Task: estimate the r2SCAN+U result for BaZnCoF6 [C2/c].
Answer: principal component of the electric field gradient at the barium site -6.03 ×10²¹ V/m², EFG asymmetry parameter η at the Ba site 0.03, abs(C_Q) for Ba 34.4 MHz, highest ν_NQR(Ba) 17.2 MHz, principal component of the electric field gradient at the zinc site -0.35 ×10²¹ V/m² and EFG asymmetry parameter η at the Zn site 0.58

Q: What does r2SCAN+rVV10 give for TlCs3Br4 [P2/c, #13]?
A: The principal component of the electric field gradient at the thallium site is -1.13 ×10²¹ V/m² and the EFG asymmetry parameter η at the Tl site is 0.76.

Q: What does r2SCAN+rVV10 give for NpRa2S6 [P42/nmc, #137]?
A: The principal component of the electric field gradient at the radium site is 15.4 ×10²¹ V/m² and the EFG asymmetry parameter η at the Ra site is 0.28.

Task: estimate the r2SCAN meta-GGA result for SnNi4Lu [F-43m, #216].
Answer: principal component of the electric field gradient at the lutetium site 0.00 ×10²¹ V/m², principal component of the electric field gradient at the nickel site -4.73 ×10²¹ V/m², EFG asymmetry parameter η at the Ni site 0.00, abs(C_Q) for Ni 18.5 MHz, highest ν_NQR(Ni) 9.26 MHz and principal component of the electric field gradient at the tin site 0.00 ×10²¹ V/m²

Q: What does r2SCAN+U give for CuCaF4 [Pnc2, #30]?
A: The principal component of the electric field gradient at the calcium site is -3.46 ×10²¹ V/m², the EFG asymmetry parameter η at the Ca site is 0.29, the abs(C_Q) for Ca is 3.42 MHz, the highest ν_NQR(Ca) is 0.726 MHz, the principal component of the electric field gradient at the copper site is 24.8 ×10²¹ V/m² and the EFG asymmetry parameter η at the Cu site is 0.38.

Task: estimate the r2SCAN+rVV10 result for C14H13BrN2PdS [P-1, #2].
Answer: principal component of the electric field gradient at the sulfur site -21.2 ×10²¹ V/m², EFG asymmetry parameter η at the S site 0.69, abs(C_Q) for S 35.6 MHz, highest ν_NQR(S) 19.2 MHz, principal component of the electric field gradient at the bromine site 31.5 ×10²¹ V/m² and EFG asymmetry parameter η at the Br site 0.35

Task: estimate the r2SCAN meta-GGA result for AlGa2ZnY [I-4m2, #119].
Answer: principal component of the electric field gradient at the yttrium site 3.12 ×10²¹ V/m², EFG asymmetry parameter η at the Y site 0.00, principal component of the electric field gradient at the zinc site -2.06 ×10²¹ V/m², EFG asymmetry parameter η at the Zn site 0.00, abs(C_Q) for Zn 6.07 MHz and highest ν_NQR(Zn) 1.82 MHz

Task: estimate the r2SCAN meta-GGA result for Ag6TeSe2 [C2/c, #15].
Answer: principal component of the electric field gradient at the tellurium site -25.8 ×10²¹ V/m², EFG asymmetry parameter η at the Te site 0.05, principal component of the electric field gradient at the selenium site 6.49 ×10²¹ V/m² and EFG asymmetry parameter η at the Se site 0.49